{"compound": "Sr4P2Te", "space_group": "Fd-3m", "system": "n-type conduction", "method": "HSE06 with spin–orbit coupling", "Seebeck coefficient α for a doping density of 1e+18/cm³ at 900 K [uV/K]": -537, "Seebeck coefficient α for a doping density of 1e+19/cm³ at 900 K [uV/K]": -341, "Seebeck coefficient α for a doping density of 1e+20/cm³ at 900 K [uV/K]": -162, "Seebeck coefficient α for a doping density of 1e+21/cm³ at 900 K [uV/K]": -36}